First-principles data

HSE06 hybrid DFT gives TiPt$_{3}$Cu$_{2}$ (space group Cmmm, no. 65) a density of states N(E) averaged over approximately E$_{F}$ ± 0.2 eV of 0.279 states/eV per atom, a modulus of rigidity (Hill average) of 88.42 GPa, an isotropic Young's modulus in the Voigt–Reuss–Hill (VRH) scheme of 232.9 GPa, a VRH Poisson's ratio of 0.317, a v$_{L}$ (polycrystal) of 4.685 km s⁻¹ and a transverse wave speed c$_{T}$ in a polycrystalline solid of 2.425 km s⁻¹. vdW-DF2 gives NaLa$_{2}$TlSe$_{3}$S (space group P1, no. 1) (remark: doubtful: it includes the strain energy of another functional's geometry) an E − E(Pm ordering) of 5.416 meV atom⁻¹.